formula; symmetry; system; method; computed lowest direct bandgap [eV]; expt.
NaAlMo2O8; P-3m1; at 1.5 GPa; HSE06@PBE; 5.752; NaAlMo2O8 (monoclinic, C2/c) at ambient pressure: optical gap = 4.5 eV (ceramic, diffuse reflectance)
Ca3SeSi; Imma, #74; -3% equibiaxial strain in (001); LDA; 0.198; -